monoclinic HfO2 in P2_1/c, Ta_Hf–S_O complex, charge -1, spin 1, on the O site with 3 Hf at a mean 2.08 Å, about C1 symmetry by HSE06 -> net spin on all the Hf atoms 0.21 electrons, net spin on all the O atoms 0.48 electrons, net spin on all the S atoms 0.06 electrons, net spin on all the Ta atoms 1.25 electrons